Simulation summary

Within r²SCAN shifted to the HSE06 gap, CsScC2O6 (space group C2/c) is found to have a refractive index at 589 nm (at 32° from c) of 1.63, a refractive index at 589 nm (along b) of 1.69 and a refractive index at 589 nm (at 55° from a) of 1.74.
Within r²SCAN+rVV10 shifted to the HSE06 gap, Sr2OIBr (space group C2/m) is found to have a refractive index at 589 nm (along b) of 1.82, a refractive index at 589 nm (at 35° from a) of 1.83 and a refractive index at 589 nm (at 27° from c) of 1.84.
Within r²SCAN+U+rVV10 shifted to the HSE06 gap, KNiAsCl6 (space group P312) is found to have a refractive index at 589 nm (across c) of 2.02 and a refractive index at 589 nm (along c) of 1.96.
Within r²SCAN+rVV10 shifted to the HSE06 gap, C20H24N2O14Rb2 (space group P-1) is found to have a refractive index at 589 nm (at 13° from b) of 1.55, a refractive index at 589 nm (at 52° from a) of 1.97 and a refractive index at 589 nm (at 35° from c) of 2.08.
ErTbK2Se4 (space group P2/m) was studied in r²SCAN+rVV10 shifted to the HSE06 gap, where its refractive index at 589 nm (perpendicular to the ab plane) equals 2.31, its refractive index at 589 nm (along b) equals 2.48 and its refractive index at 589 nm (along a) equals 2.48.
lead zirconate (space group Pnma) was studied in r²SCAN shifted to the HSE06 gap, where its refractive index at 589 nm (along a) equals 2.45, its refractive index at 589 nm (along b) equals 2.47 and its refractive index at 589 nm (along c) equals 2.47. As measured, PbZrO3 (Pbam) has a refractive index of 2.2 (at 589 nm, greatest principal value) and a refractive index of 2.18 (at 589 nm, middle principal value).
In2Cs3Cl9 (space group R-3c) was studied in r²SCAN+rVV10 shifted to the HSE06 gap, where its refractive index at 589 nm (across c) equals 1.78 and its refractive index at 589 nm (along c) equals 1.77.
Within r²SCAN shifted to the HSE06 gap, palladium selenate (space group C2/c) is found to have a refractive index at 589 nm (along b) of 1.90, a refractive index at 589 nm (at 34° from a) of 1.99 and a refractive index at 589 nm (at 27° from c) of 2.10.
C2H10MoN2O10S2 (space group C2/c) was studied in r²SCAN+U+rVV10 shifted to the HSE06 gap, where its refractive index at 589 nm (at 51° from a) equals 1.74, its refractive index at 589 nm (along b) equals 1.75 and its refractive index at 589 nm (at 21° from c) equals 1.84.
Within r²SCAN+rVV10 shifted to the HSE06 gap, Ba5P2OSe (space group Cmc21) is found to have a refractive index at 589 nm (along a) of 2.88, a refractive index at 589 nm (along b) of 3.06 and a refractive index at 589 nm (along c) of 2.95.
Th2BO8P (space group P21/c) was studied in r²SCAN shifted to the HSE06 gap, where its refractive index at 589 nm (at 43° from a) equals 1.91, its refractive index at 589 nm (at 29° from c) equals 1.93 and its refractive index at 589 nm (along b) equals 1.95.
Ni2MgO4 (space group I41/a) was studied in r²SCAN+U shifted to the HSE06 gap, where its refractive index at 589 nm (across c) equals 2.76 and its refractive index at 589 nm (along c) equals 2.74.
Within r²SCAN shifted to the HSE06 gap, Cd3MgO4 (space group Pmmm) is found to have a refractive index at 589 nm (along a) of 2.20, a refractive index at 589 nm (along b) of 2.26 and a refractive index at 589 nm (along c) of 2.26.
CdCu2GeTe2S2 (space group C2) was studied in r²SCAN shifted to the HSE06 gap, where its refractive index at 589 nm (at 8° from c) equals 3.40, its refractive index at 589 nm (along b) equals 3.59 and its refractive index at 589 nm (nearly perpendicular to the bc plane) equals 4.02.
Within r²SCAN shifted to the HSE06 gap, TaGaBa4O8 (space group Cmmm) is found to have a refractive index at 589 nm (along a) of 2.03, a refractive index at 589 nm (along b) of 2.04 and a refractive index at 589 nm (along c) of 2.03.
BaNH11B2 (space group Pnma) was studied in r²SCAN shifted to the HSE06 gap, where its refractive index at 589 nm (along a) equals 1.64, its refractive index at 589 nm (along b) equals 1.63 and its refractive index at 589 nm (along c) equals 1.64.
Within r²SCAN+rVV10 shifted to the HSE06 gap, C3H6NO5PZn (space group P21/c) is found to have a refractive index at 589 nm (at 35° from c) of 1.59, a refractive index at 589 nm (along b) of 1.63 and a refractive index at 589 nm (at 16° from a) of 1.64.
Ca6N3H2I (space group P-3m1) was studied in r²SCAN shifted to the HSE06 gap+SOC, where its refractive index at 589 nm (across c) equals 2.29 and its refractive index at 589 nm (along c) equals 2.39.
Within r²SCAN+rVV10 shifted to the HSE06 gap, neptunium tetrachloride (space group C2/m) is found to have a refractive index at 589 nm (at 40° from c) of 1.94, a refractive index at 589 nm (along b) of 2.04 and a refractive index at 589 nm (at 25° from a) of 2.13.
Pr2Cu2O2TeSe (space group P4mm) was studied in r²SCAN shifted to the HSE06 gap, where its refractive index at 589 nm (across c) equals 2.98 and its refractive index at 589 nm (along c) equals 2.82.
Within r²SCAN+U shifted to the HSE06 gap, VCaSi4O11 (space group Pna21) is found to have a refractive index at 589 nm (along a) of 1.53, a refractive index at 589 nm (along b) of 1.53 and a refractive index at 589 nm (along c) of 1.58.
Within r²SCAN+rVV10 shifted to the HSE06 gap, C8H7CuIN3 (space group P-1) is found to have a refractive index at 589 nm (at 49° from a) of 1.80, a refractive index at 589 nm (at 49° from c) of 2.17 and a refractive index at 589 nm (at 34° from b) of 2.29.
CsAsH (space group C2/m) was studied in r²SCAN+rVV10 shifted to the HSE06 gap, where its refractive index at 589 nm (at 32° from c) equals 2.20, its refractive index at 589 nm (along b) equals 2.37 and its refractive index at 589 nm (at 28° from a) equals 2.58.
ZnYKTe3 (space group Cmcm) was studied in r²SCAN+rVV10 shifted to the HSE06 gap, where its refractive index at 589 nm (along a) equals 3.00, its refractive index at 589 nm (along b) equals 2.71 and its refractive index at 589 nm (along c) equals 2.91.